Simulation summary

| formula | system | theory | remark | Eth (thermochemical, 0 K) [eV] |
|---|---|---|---|---|
| the gas-phase dissociative electron attachment e⁻ + Si3Cl8 → SiCl3SiCl2SiCl2⁻ + Cl | parent molecule: octachlorotrisilane | PBE0-D3(BJ)//ωB97X-D3(BJ) | not checked against measurements | 1.33 |